{"formula": "InSb3F18", "sg": "P-3c1", "xc": "r2SCAN+rVV10", "valence-band hole effective mass within the ab plane [m_0]": 14, "hole effective mass along c [m_0]": 25}
{"formula": "SrGa2I6", "sg": "R3", "xc": "r2SCAN+rVV10", "valence-band hole effective mass within the ab plane [m_0]": 3.4, "hole effective mass along c [m_0]": 1.6}
{"formula": "Hg3MnO2F6", "sg": "P-3m1", "xc": "r2SCAN+U+rVV10", "valence-band hole effective mass within the ab plane [m_0]": 1.7, "hole effective mass along c [m_0]": 18}
{"formula": "K3NpO4(O2)2", "sg": "P21/c", "xc": "r2SCAN", "effective mass of holes at 10° to the bc-plane normal [m_0]": 19}
{"formula": "KIn2PaCl8", "sg": "P2/m", "xc": "r2SCAN+rVV10", "mh* (⊥ ab plane) [m_0]": 3.1, "b-axis hole effective mass [m_0]": 6.2, "hole effective mass along a [m_0]": 20}
{"formula": "alpha-calcium borohydride", "sg": "Fddd", "xc": "r2SCAN", "hole effective mass along a [m_0]": 1.1, "hole effective mass along c [m_0]": 1.3, "b-axis hole effective mass [m_0]": 2.2}
{"formula": "Li2CoRh2O6", "sg": "C2/m", "xc": "r2SCAN+U", "mh* (5° from a) [m_0]": 2.7, "b-axis hole effective mass [m_0]": 5.7, "mh* (5° from c*) [m_0]": 15}
{"formula": "K3MnSc3Se8", "sg": "R-3m", "xc": "r2SCAN+rVV10", "valence-band hole effective mass within the ab plane [m_0]": 0.42, "hole effective mass along c [m_0]": 7.2}
{"formula": "Na2Pd3O4", "sg": "Immm", "xc": "r2SCAN", "hole effective mass along a [m_0]": 0.31, "b-axis hole effective mass [m_0]": 2.9, "hole effective mass along c [m_0]": 22}
{"formula": "NaZn(CO3)(OH)", "sg": "Pc", "xc": "r2SCAN", "hole effective mass along c [m_0]": 1.4, "b-axis hole effective mass [m_0]": 3.7, "effective mass of holes normal to the (100) plane [m_0]": 28}
{"formula": "monoclinic TmO(OH)", "xc": "r2SCAN", "hole effective mass along a [m_0]": 0.80, "b-axis hole effective mass [m_0]": 1.4, "mh* (⊥ ab plane) [m_0]": 24}
{"formula": "RbSnSb", "sg": "R3m", "xc": "r2SCAN+rVV10", "valence-band hole effective mass within the ab plane [m_0]": 1.2, "hole effective mass along c [m_0]": 0.13}
{"formula": "hafnium oxysulfide (HfOS)", "sg": "P4/nmm", "xc": "r2SCAN", "valence-band hole effective mass within the ab plane [m_0]": 0.54, "hole effective mass along c [m_0]": 1.2}
{"formula": "Ga2AsS4", "sg": "P4/nnc", "xc": "r2SCAN", "valence-band hole effective mass within the ab plane [m_0]": 1.8, "hole effective mass along c [m_0]": 8.4}
{"formula": "CaGa2Se2S2", "sg": "Cccm", "xc": "r2SCAN", "b-axis hole effective mass [m_0]": 0.38, "hole effective mass along a [m_0]": 1.1, "hole effective mass along c [m_0]": 1.8}
{"formula": "Sr5As2OSe", "sg": "Cmc21", "xc": "r2SCAN+rVV10", "hole effective mass along a [m_0]": 0.17, "hole effective mass along c [m_0]": 1.6, "b-axis hole effective mass [m_0]": 5.0}